SnSi3Ge2N8 (Pm)
functional: HSEsol+SOC
energy of mixing from SnSi5N8 and SnGe5N8 in the Pm structure: 15.34 meV/atom